DFT results

pristine m-HfO<sub>2</sub>(001), ordered monolayer of the alcohol C4H10O (R-OH → RO* + H*, R = butyl, H* on a surface anion); BEEF-vdW on rev-vdW-DF2 geometries (remark: not checked against measurements; a small difference, which magnifies errors); incremental reaction energy per added molecule (2.53 → 3.79 nm⁻², negative if exothermic): -1.2 eV
amorphous SiO<sub>2</sub> with 4.1 OH/nm², inhibitor layer of trichloro(propyl)silane (bound by Si(nPr)Cl3 + H* → SiC3H7Cl2* + HCl), 1.45 nm² cell; optB88-vdW//r2SCAN+rVV10 (remark: r2SCAN+rVV10 missed its lab check on layers' densities and losses; one patch of a glass that a learned potential made; the slab has a lower form; this layer may not form); reaction energy per additional molecule on increasing the coverage from 0 to 0.7 nm⁻²: -0.85 eV; reaction energy per additional molecule on increasing the coverage from 0.7 to 1.4 nm⁻²: -0.76 eV; reaction energy per additional molecule on increasing the coverage from 1.4 to 2.1 nm⁻²: -0.65 eV; reaction energy per additional molecule on increasing the coverage from 2.1 to 2.8 nm⁻²: -0.44 eV; reaction energy per additional molecule on increasing the coverage from 2.8 to 3.4 nm⁻²: -0.02 eV
clean (110) surface of tungsten, inhibitor layer of butanal (bound by butanal → C4H7O* + ½ H2), 1.48 nm² cell; RPBE//r2SCAN+rVV10 (remark: r2SCAN+rVV10 missed its lab check on layers' densities and losses); reaction energy per additional molecule on increasing the coverage from 4 to 4.7 nm⁻²: 1.96 eV
clean (111) surface of copper, inhibitor layer of pinacolborane (bound by HBpin → BC6H12O2* + ½ H2), 1.48 nm² cell; rev-vdW-DF2//r2SCAN+rVV10 (remark: r2SCAN+rVV10 missed its lab check on layers' densities and losses); reaction energy per additional molecule on increasing the coverage from 0 to 0.7 nm⁻²: -0.21 eV; reaction energy per additional molecule on increasing the coverage from 0.7 to 1.3 nm⁻²: -0.33 eV; reaction energy per additional molecule on increasing the coverage from 1.3 to 2 nm⁻²: -0.26 eV; reaction energy per additional molecule on increasing the coverage from 2 to 2.7 nm⁻²: -0.22 eV; reaction energy per additional molecule on increasing the coverage from 2.7 to 3.4 nm⁻²: 3.14 eV
amorphous Al<sub>2</sub>O<sub>3</sub> with 7.2 OH/nm², inhibitor layer of 1,3-diisopropylimidazol-2-ylidene (bound by IiPr → IiPr*), 1.11 nm² cell; HSE06-D3(BJ)//r2SCAN+rVV10 (remark: r2SCAN+rVV10 missed its lab check on layers' densities and losses; one more molecule would fit; one patch of a glass that a learned potential made; the slab has a lower form); reaction energy per additional molecule on increasing the coverage from 0 to 0.9 nm⁻²: -2.05 eV; reaction energy per additional molecule on increasing the coverage from 0.9 to 1.8 nm⁻²: -0.53 eV
pristine (0001) facet of Ru, ordered monolayer of the thiol C2H6S (R-SH → RS* + ½ H2, R = ethyl); optB88-vdW on rev-vdW-DF2 geometries (remark: not checked against measurements; a small difference, which magnifies errors); incremental reaction energy per added molecule (3.97 → 4.54 nm⁻², negative if exothermic): -2.2 eV; incremental reaction energy per added molecule (4.54 → 5.29 nm⁻², negative if exothermic): -1.9 eV